rutile GeO<sub>2</sub> (P42/mnm) containing 2.2×10²¹ cm⁻³ substitutional W on Ge sites (6.25% site fraction), neutral dopants repeated periodically, r2SCAN lattice constants of the undoped host, site symmetry mmm (D<sub>2h</sub>), SOC neglected by LAK on r2SCAN geometries (remark: not checked against measurements; another form is close in energy, and other methods may prefer it; one dopant per cell can't show mixed charge states) => number of free carriers per dopant in the host's bands 0.00